Within r2SCAN+rVV10, P21/c-phase Hf0.5Zr0.5O2 doped with silicon (3.12% of cations) and containing uncompensated oxygen vacancies (1.56% of oxygen sites) (stress-free, one quasi-random Zr16Hf15SiO63 cell) is found to have an ECN(O) of 3.3 and an average bond distance of O to its bonded neighbors of 2.109 Å.

Within transition-state theory on PBEsol with r2SCAN+rVV10's prefactor, a single Si adatom on Ir(111) (remark: the same calculation in r2SCAN+rVV10 missed its lab check on barriers) is found to have a single-path hopping rate in the most favorable direction at 25 °C of 1.4e+07 s⁻¹, a single-path hopping rate in the most favorable direction at 100 °C of 1.8e+08 s⁻¹, a single-path hopping rate in the most favorable direction at 250 °C of 3.5e+09 s⁻¹ and a single-path hopping rate in the most favorable direction at 400 °C of 1.8e+10 s⁻¹.

Within BEEF-vdW on rescaled rev-vdW-DF2 geometries, outward transport of fluorine atoms at the CoSi2 (111) facet terminated by silicon (2.0 F atoms/nm², from its most stable site 2.58 to 5.16 Å deep to that up to 2.58 Å deep) (remark: not checked against measurements; the thin clean slab is slightly more stable with its upper planes slid) is found to have an overall electronic energy barrier (w/o ZPVE) of 0.44 eV.

Within r2SCAN, the point defect Mo_Ga in monoclinic gallium oxide (charge +3, on the Ga site with 4 O at 1.84 to 1.87 Å) (remark: such values missed their lab check, which had only other elements) is found to have a ΔEB(Ga 2p) relative to the perfect crystal (initial state, mean of 2 atoms 3.2 Å from the defect centre) of 1.37 eV, a ΔEB(Ga 2p) relative to the perfect crystal (initial state, mean of 2 atoms 3.4 Å from the defect centre) of 1.15 eV, an initial-state Ga 2p BE shift vs. pristine bulk (one atom, 3.5 Å from defect center) of 1.22 eV and an initial-state Ga 2p BE shift vs. pristine bulk (one atom, 3.6 Å from defect center) of 1.15 eV.

gaseous SbH2(NH2) (name: amidodihydridoantimony) was studied in binary-encounter-Bethe (BEB) theory on Hartree-Fock orbitals with an ωB97M-V threshold (remark: not checked against measurements), where its maximum total electron-impact ionization cross section equals 7.90 Å² and its electron kinetic energy at the ionisation cross-section peak (E_peak) equals 62 eV.

a free-standing wurtzite (P6_3mc) AlN(10-10) slab with 6 cation layers (at +2% biaxial strain, bare) was studied in r2SCAN+rVV10 (remark: this method missed its lab check), where its interlayer relaxation between cation layers 1 and 2 relative to the bulk (numbered from the surface, averaged over both faces) equals -3.2 %, its interlayer relaxation between cation layers 2 and 3 relative to the bulk (numbered from the surface, averaged over both faces) equals -1.2 % and its interlayer relaxation between cation layers 3 and 4 relative to the bulk (numbered from the surface, averaged over both faces) equals -0.3 %.

Within DD-PBE0 on HSE06 geometries, a vacancy of N in BN (F-43m) (charge 0, spin 1/2, about D2d symmetry, nucleus: N with 4 B at 1.56 to 1.60 Å, 1.6 Å from the atom with the most spin, mean of 4 alike) is found to have an isotropic part of the nitrogen-14 hyperfine tensor of -1.56 MHz, a ¹⁴N dipolar HFCC A_dip (A∥ = A_iso + 2A_dip) of 0.30 MHz, a ¹⁴N nuclear quadrupole coupling constant of 0.50 MHz and a site spin magnetisation (Voronoi-cell integration) of -0.001 electrons.

The point defect Zr_Ga in hexagonal gallium nitride (charge +1, no free-carrier scattering, 1e20 defects/cm³, averaged over directions) was studied in r2SCAN + T-matrix and Boltzmann transport (remark: this method missed its lab check on dopants that give free carriers; the defect's scattering is probably a little low), where its κL (300 K, boundary MFP 20 nm) equals 18.4 W m-1 K-1, its κL (300 K, boundary MFP 100 nm) equals 45.6 W m-1 K-1 and its κL (300 K, boundary MFP 1000 nm) equals 92.7 W m-1 K-1.

Within PBEsol, Ga migration by the interstitial mechanism in 4H-SiC (P63mc) (path: the lowest for long-range travel within one plane, charge +3) (remark: a rival form or path lies close; not checked against measurements) is found to have a lowest eigenvalue of the saddle-point elastic dipole tensor relative to the orientation-averaged ground state (positive for lattice expansion) of -5.5 eV, a second-largest eigenvalue of the migration dipole tensor P_sad − ⟨Pgs⟩, ground state averaged over its orientations, positive sign for dilation of -0.2 eV and a largest principal value of the saddle-point elastic dipole tensor relative to the orientationally averaged ground-state dipole tensor (positive for lattice expansion) of 12.2 eV.

wz-AlN with a cation-site In concentration of 16.7% (stress-free, one quasi-random Al40In8N48 cell) was studied in r2SCAN, where its c-axis longitudinal speed of sound under open-circuit conditions equals 9.58 km/s.

F on O's site in HfSiO4 (I41/amd) was studied in HSE06, where its nearest-neighbor F-Si distance (charge state +1) equals 1.67 Å, its fluorine displacement from the lattice site in the +1 charge state equals 0.16 Å, its nearest-neighbor F-Hf distance (charge state -1) equals 2.07 Å and its fluorine displacement from the lattice site in the -1 charge state equals 0.12 Å.

A freestanding nanowire (growth direction [010], diameter 0.6 nm) of nickel monosilicide (Pnma) (8 atoms per repeat, as Ni4Si4) was studied in r2SCAN, where its electronic density of states at the Fermi energy, N(EF) equals 0.691 states/(eV atom).

Within rev-vdW-DF2, the loss of one H atom from adsorbed CH3NH2 to the Cu(111) surface, leaving CH3NH* and H* (remark: not checked against measurements) is found to have a ΔE_rxn (species adsorbed separately) of 0.62 eV.

The band of the antisymmetric C-H stretch of CH2 bonded to two C (mixed with the antisymmetric C-H stretch of CH2 bonded to C and Si; antisymmetric C-H stretch of CH3 bonded to C; one mode per cell) at the reacting site after the step N-H* + Si(nPr)Cl3 → N-Si(nPr)Cl2* + HCl on (0001) face of beta-Si3N4 carrying 6.0 NH2 sites and 6.0 NH sites per nm² (1.5 nm² cell) was studied in rev-vdW-DF2 (remark: not checked against measurements; the product may have lower forms), where its absolute IR intensity A per cell (E-field perpendicular to the surface) equals 0.3 km/mol.

a stack of two antiparallel SnS2 monolayers slipping from the AbC AcB to the AbC BaC stacking sequence (under a vertical pressure of 2 GPa, sites lettered from the bottom, anions in capitals) was studied in LDA (remark: not checked against measurements), where its shear-type domain boundary energy (Frenkel-Kontorova) equals 1.169 eV/nm, its EDW (tensile wall, FK model) equals 1.897 eV/nm and its tensile DW width (FK model) equals 3.69 nm.

the gas-phase reaction Nb(iPr)F4 → NbF4 + iPr was studied in a collision-limit estimate on ωB97M-V//PBE0-D3(BJ) (remark: not checked against measurements), where its log10(k∞,max/s⁻¹) at 200 °C equals -2.8, its log10(k∞,max/s⁻¹) at 300 °C equals 1.1 and its log10(k∞,max/s⁻¹) at 400 °C equals 3.8.

Within PBEsol, polar orthorhombic HfO2 (space group Pca2_1) with 6.25% of the cations replaced by Ta and 3.12% of the anions replaced by N (stress-free, one quasi-random Hf30Ta2O62N2 cell, uniform polarization reversal with oxygen crossing the cation planes, through Pbcm) (remark: the same calculation in r2SCAN+rVV10 missed its lab check; real films switch at far lower fields) is found to have an intrinsic coercive field from max. dE/dP along the path, forward switching of 18.2 MV/cm and a backward intrinsic coercive field (maximum-slope estimate from the switching path) of 18.2 MV/cm.

Within r2SCAN, an In atom (bonded to 5 O; 3.88 Å from the defect) at an O vacancy holding one H (charge +1; as H on metal; the missing O was bonded to 2 In and 1 Zn; nearest metals In at 2.0 Å, In at 2.2 Å, Zn at 2.6 Å, Ga at 3.4 Å and Ga at 3.6 Å) in amorphous InGaZnO4 (remark: such values missed their lab check, which had only other elements; a learned potential made the glass; includes a lasting rearrangement of the glass) is found to have a ¹¹⁵In quadrupolar coupling constant C_Q of 194 MHz and a quadrupolar asymmetry of 0.79.

Within harmonic transition-state theory on rev-vdW-DF2, the surface reaction Al(C2H5)3F_ads → Al(C2H5)2F_ads + C2H5_ads on Al3Ta(110), Al termination (remark: this method missed its lab check on barriers) is found to have a log₁₀ of the forward rate constant kf (s⁻¹) at 200 °C of 7.3, a log₁₀ of the forward rate constant kf (s⁻¹) at 300 °C of 8.4, a log₁₀ of the forward rate constant kf (s⁻¹) at 400 °C of 9.1 and a base-10 logarithm of the per-site reverse rate constant in s⁻¹ at 300 °C and unit coverages of 4.9.

A Cl atom (bonded to Si, and to Ti of the surface; one of 4 alike) of intact adsorbed SiCl4 on pristine TiN (100) facet (coverage 0.86 per nm²) was studied in r2SCAN ΔSCF on r2SCAN+rVV10 geometries (remark: its lab check passed, but had no case like this; at best metastable, as a reacted form is lower), where its Cl 2p3/2 XPS peak position on a Fermi-referenced binding-energy scale calibrated with one measured line equals 199.65 eV.

Within PBE0-D3(BJ)//ωB97X-D3(BJ), gaseous Zn(NEt2)2 (name: bis(diethylamido)zinc) (remark: not checked against measurements) is found to have a vertical ionization energy of 7.04 eV and an AIE of 6.85 eV.

CH2C_ads on nickel (111) was studied in RPBE//rev-vdW-DF2 (remark: the same calculation in rev-vdW-DF2 missed its lab check), where its energy of formation from CH4(g) and H2(g) equals 2.77 eV.

Within BEEF-vdW on rev-vdW-DF2 geometries, an ordered monolayer of the thiol C11H22S (R-SH → RS* + ½ H2, R = undec-10-enyl) on clean W(110) (4.04 molecules per nm², 2 per cell) (remark: not checked against measurements) is found to have an average reaction energy per adsorbate (uncoated surface and gas as reference, negative = favourable) of -2.77 eV and a Φ_bare of 5.07 eV.

Within PBEsol, the polar Pca2₁ phase of ZrO2 with 9.38 cat.% Sc and 9.38 cat.% V (stress-free, one quasi-random Zr26Sc3V3O64 cell) (remark: not checked against measurements) is found to have a K_VRH of 165 GPa and a Hill average of the shear modulus, μH of 69 GPa.